First-principles data

We ran r²SCAN on CuPtMgY in F-43m, No. 216 and found that its calculated band gap is 0.00 eV.
We ran r²SCAN on Al₅Fe₂ in P6₃/mmc, No. 194 and found that its calculated band gap is 0.00 eV.
We ran HSE on Sr2Np2N5 in Ima2 and found that its calculated band gap is 1.80 eV.
We ran HSE on SnPdRhSc in F-43m, No. 216 and found that its calculated band gap is 0.00 eV.